Compound; Space group; Functional; Proportion of κL due to wave-like phonon tunnelling at 300 K (Boltzmann equation, r2SCAN) [%]; Ratio of maximum to minimum directional lattice thermal conductivity at 300 K from the Boltzmann transport equation with the r2SCAN functional; Lowest principal lattice thermal conductivity at 300 K from the phonon Boltzmann equation with r2SCAN force constants [W/m-K]; Average relative linewidth ⟨Γ/ω⟩ at 300 K from the r2SCAN phonon Boltzmann equation [%]; Largest principal value of the r2SCAN BTE lattice thermal conductivity tensor at 300 K [W/m-K]; κ-weighted median phonon MFP (r2SCAN, BTE, 300 K) [nm]
CuGaGe₂P₄; P4̄2c; r2SCAN; 0.0; 1.06; 50.64; 0.6; 53.58; 439.8